Calculated properties

formula & symmetry & functional & theoretical band gap [eV] \\
\hline
Zr(HPO3)2 & P-3m1 & HSE06 & 6.08 \\
RbAsN2 & I-42d, No. 122 & r²SCAN & 2.57 \\